DFT results

Crystal, Space group, System, Theory, Result, expt.
Ca3Zn3BiAs2H3, R3, -, DFT-PBEsol, min. optical phonon freq. at Γ (imag. as negative) 66.66 cm⁻¹, -
NaLa2InTe4, P2/m, -, B3LYP, min. optical phonon freq. at Γ (imag. as negative) 40.49 cm⁻¹, -
CuAlS2, P63/mmc, "+2.4% uniaxial strain along [11-20], other dimensions held", r²SCAN+D3(BJ)-ATM, min. optical phonon freq. at Γ (imag. as negative) 26.34 cm⁻¹; direction-averaged optical dielectric constant 6.214; long-wavelength refractive index n∞ averaged over polarisation directions 2.493, "unstrained CuAlS2 (chalcopyrite, I-42d): refractive index = 2.4"
Pb2IrRhN2, Pmmm, -, vdW-DF, min. optical phonon freq. at Γ (imag. as negative) -28.45 cm⁻¹, -